Calculated properties

## amorphous In-Zn-O with In:Zn = 2:1, In atom (with a share of the trapped electrons; neighbours O at 2.07, 2.16, 2.23 and 2.24 Å; nearest metal In at 2.91 Å; 1.88 Å from the defect) at an O vacancy with one H 2.5 Å away (charge -1; as H on metal; the missing O was bonded to 4 In; the metals nearest to the vacant site are In at 1.6 Å, In at 1.9 Å, In at 2.4 Å, In at 2.6 Å and Zn at 3.6 Å)
HSE06 ΔSCF on r2SCAN geometries results
remark: not checked against measurements; a learned potential made the glass; it may ionize in a larger cell; metals trap two of the electrons, and in HSE06 such forms are almost never as stable as charge +1; without the cell's charged background, about 0.2 eV higher per unit of positive charge
In 3d binding energy relative to the average for indium in the defect-free film: -0.38 eV